Calculated properties

Formula	Space group	System	Theory	Remark	Result
rhombohedral Hf3ZrC2N2	R3m, #160	neutral vacant C site (next to 6 Hf), 32-atom cell, chemical potentials of the pure elements	r2SCAN+SOC	-	defect formation energy 2.5 eV
orthorhombic CdHg2SSeTe	Imm2, #44	-	PBE0	doubtful: it includes the strain energy of another functional's geometry	energy of mixing from Cd3SSeTe and Hg3SSeTe in the Imm2 structure -9.853 meV/atom
AgCuCdSiS4	I-4	Sb substituting for Cd, 1 in 4	r2SCAN+rVV10	doubtful	net spin moment of the cell 0.111 μB; largest spin moment on one atom 0.030 μB
Fe2CuAl3	P4/mmm	(110) surface, 4.1 Å film	PBEsol	-	net moment 0.7 μB per atom
tetragonal CoPt4Ni	P4/mmm, #123	-	r²SCAN	-	lowest optical phonon at the zone centre (negative if imaginary) 63.59 cm⁻¹
(010) monoclinic GaAl2P2Sb surface	Cm, #8	6.0 Å thin film	PBEsol	-	surface energy 0.8 J/m²
SrPdAuAs2	-	slab model of the (100) surface, ~9 Å thick, indexed on the ordered crystal's axes, outermost Au replaced by Cd	HSE06	-	density of states within about 0.2 eV of the Fermi level 0.278 states/eV per atom
monoclinic HgIn4Sb4Se	Cm, #8	-	PBEsol	-	lattice constant a 7.888 Å; lattice constant b 4.619 Å; lattice constant c 18.64 Å; density 6.048 g/cm³; mean distance to the nearest neighbour 2.756 Å; mean distance from Hg to its 4 nearest neighbours 2.780 Å
tetragonal ScZrSi	P4/nmm, #129	-	WC	-	density of states within about 0.2 eV of the Fermi level 0.777 states/eV per atom
(100) orthorhombic BaAgSi surface	Immm, #71	6.7 Å thin film	HSE06	-	work function 3.2 eV
rhombohedral InSnTe	R-3m, #166	isolated sheet, 2-layer-thick film	rev-vdW-DF2	-	calculated band gap 0.0 eV
trigonal ScTiSnN	P-3m1, #164	substitutional O on the N site (next to 6 Ti), 1-in-8 replacement	HSE06	-	substitution energy -0.9 eV